DFT results

1. cubic Be6 Mn8 O24 S1 Se1 Si6 in P23, cubic: HSE06 (remark: not the ground state) theoretical VBM–CBM gap 4.0 eV